- ZrPt$_2$S$_2$Te$_4$ (#156), P = 1.5 GPa: M06-SX calculated energy gap 0.00 eV
- Cr$_3$Bi$_2$ (#166): hybrid DFT (HSE06) calculated energy gap 0.00 eV